First-principles data

DFT-PBEsol run on a single Cl adatom on Hf(0001) finished: distance to the closest Hf atom at the transition state for the easiest surface hop = 2.54 Å, hTS of the easiest hop (zero at the clean surface's outermost atom) = 1.89 Å, abs(ms) of the adatom from Hirshfeld partitioning, saddle point of the lowest-barrier hop = 0.00 μB